DFT results

| compound | symmetry | case | theory | density of states within about 0.4 eV of the Fermi level [states/eV per atom] |
|---|---|---|---|---|
| Nb2C | P-3m1 | neutral C vacancy, under -1% of biaxial strain in the (0001) plane, 27-atom cell | DFT (PBEsol) | 0.611 |